Calculated properties

Task: estimate the PBEsol ΔSCF on r2SCAN+rVV10 geometries result for a surface Si atom (bonded to 3 Si, and to O of the adsorbate; 0.2 Å above the adsorbate-free surface's top heavy atom) beside reacted RuO4 (split into HO3Ru (with H from the slab, on Si) and O (on Si)) on Si(110) slab with every first-layer Si singly terminated by H (coverage 0.80 per nm²) (remark: its lab check passed, but had no case like this; other products may be lower).
Answer: E_B(Si 2p3/2) (adsorbate-free surface E_vac = 0, calibrated to one experimental line) 104.68 eV and E_B(Si 2p3/2) − E_B(substrate Si 2p3/2) 0.65 eV

Task: estimate the r2SCAN ΔSCF on r2SCAN+rVV10 geometries result for a surface Si atom (bonded to 3 N, and to F of the adsorbate; 0.3 Å below the adsorbate-free surface's top heavy atom) beside intact adsorbed CHF3 on bare β-Si3N4(0001) (coverage 0.67 per nm²) (remark: its lab check passed, but had no case like this; the surface is metastable, as it has a lower form; at best metastable, as a reacted form is lower).
Answer: E_B(Si 2p3/2) (adsorbate-free surface E_vac = 0, calibrated to one experimental line) 107.53 eV, E_B(Si 2p3/2) − E_B(substrate Si 2p3/2) 0.73 eV, initial-state contribution to the substrate-referenced silicon 2p3/2 binding-energy shift 0.58 eV and final-state relaxation term in BE(Si 2p3/2) − BE(substrate Si 2p3/2) 0.15 eV